Computed values

- Nb (niobium) in #70, under 6 GPa: PET-MAD-S 1.6 (machine-learned potential) (remark: without LO-TO splitting) ω_max(Γ) 215 cm⁻¹
- MgAgZn2 in #139: r²SCAN (remark: without LO-TO splitting) ω_max(Γ) 252 cm⁻¹
- Au3SF2 in #71, +2.4% uniaxial deformation along [100], cell otherwise fixed: rVV10 (remark: without LO-TO splitting) ω_max(Γ) 290 cm⁻¹
- Ta3CrMo2 in #123, keeping the Ta3WMo2 lattice: r²SCAN (remark: without LO-TO splitting) ω_max(Γ) 249 cm⁻¹
- MgHgGe2As4 in I-4, -1.2% uniaxial strain along [001]: r²SCAN (remark: without LO-TO splitting) ω_max(Γ) 297 cm⁻¹
- Ag2In2SnSb in #115: MACE-MPA-0 (machine-learned potential) (remark: without LO-TO splitting) ω_max(Γ) 121 cm⁻¹
- HfZr5Rh4Cu2 in #107, ε_biax = +4.5% in the (110) plane, all other strains zero: PET-OMat-S (machine-learned potential) (remark: without LO-TO splitting) ω_max(Γ) 170 cm⁻¹
- ZnCd2Al3Bi3S3 in Cm: SevenNet-0 (machine-learned potential) (remark: without LO-TO splitting) ω_max(Γ) 421 cm⁻¹
- VTe2 (vanadium ditelluride) in #164: BEEF-vdW (remark: doubtful: it relaxed to a cell whose proportions differ from the given one's by over 8%; without LO-TO splitting) ω_max(Γ) 260 cm⁻¹
- PtSSe in C2/m: r²SCAN+D3(BJ) (remark: without LO-TO splitting) ω_max(Γ) 338 cm⁻¹
- InB3P4 in #8: MACE-MPA-0 (machine-learned potential) (remark: without LO-TO splitting) ω_max(Γ) 567 cm⁻¹
- BaLiIn3 in #119: PBEsol (remark: without LO-TO splitting) ω_max(Γ) 280 cm⁻¹
- Fr2CuAgTiS4 in #21: PBEsol (remark: without LO-TO splitting) ω_max(Γ) 421 cm⁻¹
- CaAl2O4 (monocalcium aluminate) in #227: SevenNet-l3i5+D3(BJ) (machine-learned potential) (remark: without LO-TO splitting) ω_max(Γ) 759 cm⁻¹
- BiSbAlS4Br in Cm: HSE06+D3(BJ) (remark: without LO-TO splitting) ω_max(Γ) 378 cm⁻¹
- Al5As4Sb in #44: GFN1-xTB (tight binding) (remark: without LO-TO splitting) ω_max(Γ) 369 cm⁻¹
- La3YSc4Sb4 in I4mm: r²SCAN (remark: without LO-TO splitting) ω_max(Γ) 238 cm⁻¹
- Cd4ZnSSe4 in #160: MACE-MPA-0 (machine-learned potential) (remark: without LO-TO splitting) ω_max(Γ) 260 cm⁻¹
- Cs4Na2AsP in #187: HSE06 (remark: doubtful: it relaxed to a cell whose proportions differ from the given one's by over 8%; without LO-TO splitting) ω_max(Γ) 168 cm⁻¹
- YScAu2Ge2 in #156: r²SCAN (remark: without LO-TO splitting) ω_max(Γ) 233 cm⁻¹
- Pt2Ag2Zn in I4/mmm: PBEsol (remark: without LO-TO splitting) ω_max(Γ) 223 cm⁻¹
- TiRh4 in I4/m: PBEsol (remark: without LO-TO splitting) ω_max(Γ) 234 cm⁻¹
- MgHgS2 in #115: PBEsol (remark: without LO-TO splitting) ω_max(Γ) 347 cm⁻¹
- Ru3Pt in #221, keeping the Fe3Pt lattice: MACE-MPA-0 (machine-learned potential) (remark: without LO-TO splitting) ω_max(Γ) 223 cm⁻¹